MoO₂Cl surface species on a Mo₅Si₃(110) slab with silicon termination / detailed balance with unit sticking on r2SCAN+rVV10//rev-vdW-DF2 (remark: the same calculation in rev-vdW-DF2 missed its lab check on binding energies) / desorption rate constant at 200 °C, log10(k/s⁻¹) -26.2 / desorption rate constant at 300 °C, log10(k/s⁻¹) -18.3 / desorption rate constant at 400 °C, log10(k/s⁻¹) -12.8
Al(CH₃)BrCl adsorbed on the Al/Sc-terminated Al₃Sc(111) surface / detailed balance with unit sticking on RPBE//rev-vdW-DF2 (remark: the same calculation in rev-vdW-DF2 missed its lab check on binding energies; some starts fell apart, so it may be short-lived) / desorption rate constant at 200 °C, log10(k/s⁻¹) 8.2 / desorption rate constant at 300 °C, log10(k/s⁻¹) 9.7 / desorption rate constant at 400 °C, log10(k/s⁻¹) 10.7
adsorbed CH₃C(CH₂)CH₃ on Ir(111) / detailed balance with unit sticking on optB88-vdW//rev-vdW-DF2 (remark: the same calculation in rev-vdW-DF2 missed its lab check on binding energies) / desorption rate constant at 200 °C, log10(k/s⁻¹) 4.6 / desorption rate constant at 300 °C, log10(k/s⁻¹) 6.8 / desorption rate constant at 400 °C, log10(k/s⁻¹) 8.4
SiH₃OC(CH₃)(CHC(CH₃)(O)) adsorbed on the Rh (211) facet / detailed balance with unit sticking on rev-vdW-DF2 (remark: this method missed its lab check on binding energies; a lower, chelated state may have been missed) / desorption rate constant at 200 °C, log10(k/s⁻¹) -6.4 / desorption rate constant at 300 °C, log10(k/s⁻¹) -2.1 / desorption rate constant at 400 °C, log10(k/s⁻¹) 1.0
Al(Me-AMD)(CH₃)₂ adsorbed on Al/Co-terminated CoAl(110), Me-amd: N,N'-dimethylacetamidinate / detailed balance with unit sticking on rev-vdW-DF2 (remark: this method missed its lab check on binding energies; a bond is so stretched that an adsorbate may be little more than its pieces) / desorption rate constant at 200 °C, log10(k/s⁻¹) -0.5 / desorption rate constant at 300 °C, log10(k/s⁻¹) 3.1 / desorption rate constant at 400 °C, log10(k/s⁻¹) 5.6
Al(EtCp)Cl2 adsorbed on Al/Ni-terminated NiAl(110) / detailed balance with unit sticking on rev-vdW-DF2 (remark: this method missed its lab check on binding energies) / desorption rate constant at 200 °C, log10(k/s⁻¹) -0.4 / desorption rate constant at 300 °C, log10(k/s⁻¹) 2.6 / desorption rate constant at 400 °C, log10(k/s⁻¹) 4.8
SiH₃OC(CH₃)(CHC(CH₃)(O)) adsorbed on the Mo (111) facet / detailed balance with unit sticking on rev-vdW-DF2 (remark: this method missed its lab check on binding energies; a lower, chelated state may have been missed) / desorption rate constant at 200 °C, log10(k/s⁻¹) -20.9 / desorption rate constant at 300 °C, log10(k/s⁻¹) -13.9 / desorption rate constant at 400 °C, log10(k/s⁻¹) -9.0
BH₂OC(CH₃)(CHC(CH₃)(O)) adsorbed on the Ru (0001) facet / detailed balance with unit sticking on optB88-vdW//rev-vdW-DF2 (remark: the same calculation in rev-vdW-DF2 missed its lab check on binding energies) / desorption rate constant at 200 °C, log10(k/s⁻¹) -7.9 / desorption rate constant at 300 °C, log10(k/s⁻¹) -3.1 / desorption rate constant at 400 °C, log10(k/s⁻¹) 0.2
adsorbed CH₃I on the Ni-terminated (100) surface of δ-Ni₂Si (axis convention b < a < c) / detailed balance with unit sticking on r2SCAN+rVV10//rev-vdW-DF2 (remark: the same calculation in rev-vdW-DF2 missed its lab check on binding energies) / desorption rate constant at 200 °C, log10(k/s⁻¹) 2.3 / desorption rate constant at 300 °C, log10(k/s⁻¹) 4.5 / desorption rate constant at 400 °C, log10(k/s⁻¹) 6.1
H₂ adsorbed on Si-terminated TiSi₂(111) (Strukturbericht C54) / detailed balance with unit sticking on rev-vdW-DF2 (remark: this method missed its lab check on binding energies) / desorption rate constant at 200 °C, log10(k/s⁻¹) 11.3 / desorption rate constant at 300 °C, log10(k/s⁻¹) 11.2 / desorption rate constant at 400 °C, log10(k/s⁻¹) 11.2
SiH₃CH₃ adspecies on the Si termination of tetragonal MoSi₂(112) / detailed balance with unit sticking on r2SCAN+rVV10//rev-vdW-DF2 (remark: the same calculation in rev-vdW-DF2 missed its lab check on binding energies) / desorption rate constant at 200 °C, log10(k/s⁻¹) 11.8 / desorption rate constant at 300 °C, log10(k/s⁻¹) 12.2 / desorption rate constant at 400 °C, log10(k/s⁻¹) 12.4
CH₂NH/NiSi(010) (Ni/Si-terminated, axis convention b < a < c) / detailed balance with unit sticking on rev-vdW-DF2 (remark: this method missed its lab check on binding energies) / desorption rate constant at 200 °C, log10(k/s⁻¹) -7.5 / desorption rate constant at 300 °C, log10(k/s⁻¹) -3.1 / desorption rate constant at 400 °C, log10(k/s⁻¹) 0.0
Al(C₂H₅)F₂ adsorbed on the Al/Ir-terminated IrAl(110) surface / detailed balance with unit sticking on optB88-vdW//rev-vdW-DF2 (remark: the same calculation in rev-vdW-DF2 missed its lab check on binding energies) / desorption rate constant at 200 °C, log10(k/s⁻¹) -5.0 / desorption rate constant at 300 °C, log10(k/s⁻¹) -1.0 / desorption rate constant at 400 °C, log10(k/s⁻¹) 1.8
adsorbed WBr₅ on W(110) / detailed balance with unit sticking on RPBE//rev-vdW-DF2 (remark: the same calculation in rev-vdW-DF2 missed its lab check on binding energies; some starts fell apart, so it may be short-lived) / desorption rate constant at 200 °C, log10(k/s⁻¹) -22.5 / desorption rate constant at 300 °C, log10(k/s⁻¹) -15.5 / desorption rate constant at 400 °C, log10(k/s⁻¹) -10.6
adsorbed Al(CH₃)I₂ on Cu(111) / detailed balance with unit sticking on optB88-vdW//rev-vdW-DF2 (remark: the same calculation in rev-vdW-DF2 missed its lab check on binding energies) / desorption rate constant at 200 °C, log10(k/s⁻¹) -5.6 / desorption rate constant at 300 °C, log10(k/s⁻¹) -1.7 / desorption rate constant at 400 °C, log10(k/s⁻¹) 1.0
CH3NHCHCH2 adsorbed on Co(0001) / detailed balance with unit sticking on r2SCAN+rVV10//rev-vdW-DF2 (remark: the same calculation in rev-vdW-DF2 missed its lab check on binding energies) / desorption rate constant at 200 °C, log10(k/s⁻¹) 1.3 / desorption rate constant at 300 °C, log10(k/s⁻¹) 4.3 / desorption rate constant at 400 °C, log10(k/s⁻¹) 6.4